Simulation summary

1. BaZnSb2 in I4/mmm: r2SCAN+rVV10 volume 29.7 Å³ per atom
2. Ba4PdAs2 in #9: HSE06 calculated least direct gap 1.46 eV